The N interstitial in tetragonal TiAl3 in I4/mmm, no. 139 (lowest-energy site, N coordinated by 4 Al and 2 Ti, relative to gas-phase N2) was studied in r²SCAN+rVV10 on rescaled r²SCAN geometries (remark: not checked against measurements), where its solution energy without ZPE correction equals -1.02 eV and its energy of solution corrected for zero-point vibrations using r2SCAN frequencies equals -1.01 eV.

the reaction HCOOH* → COOH* + H* on Ru(0001) precovered with 1.3 (EtCp) per nm² (1.59 nm² cell) was studied in harmonic transition-state theory on rev-vdW-DF2 (remark: this method missed its lab check on clean surfaces' barriers), where its log10 of the rate constant of the forward reaction in s⁻¹ at 200 °C equals 11.6, its log10 of the rate constant of the forward reaction in s⁻¹ at 300 °C equals 11.7, its log10 of the rate constant of the forward reaction in s⁻¹ at 400 °C equals 11.8 and its lg(k_rev/s⁻¹) at 300 °C, site-normalised, unit coverages equals 3.5.